DFT results

DFT-PBE predicts that HfCrN2 (space group P-6m2) has a volume of 10.1 Å³ per atom.